CuNi4Pt5 (P4/mmm), (110)-oriented surface, slab thickness = 5.7 Å
functional: PBEsol
calculated band gap: 0.00 eV

AlGa2P3 (Cm), neutral P vacancy (site 4 of 6), 36-atom supercell, elemental reference states
functional: MACE-MPA-0 (machine-learned potential)
defect formation energy: 2.93 eV